DFT results

When the reaction O-Ti(OtBu)3* + H2O → O-Ti(OH)(OtBu)2* + tBuOH (co-reactant's ligand exchange; following O-H* + Ti(OtBu)4 → O-Ti(OtBu)3* + tBuOH; the grafted Ti is bonded to one O of the surface) on α-cristobalite SiO₂(101) with a single-silanol density of 4.9 nm⁻² (1.63 nm² cell) is calculated with transition-state theory on HSE06-D3(BJ)//r²SCAN+rVV10 (remark: r2SCAN+rVV10 missed its lab check on barriers; a higher saddle may lie on the way; the products lie above the transition state), the log10 of the rate constant (s⁻¹) for reaction from the adsorbed state at 300 °C is 6.5 and the log10 of the rate constant (s⁻¹) for reaction from the adsorbed state at 400 °C is 7.3.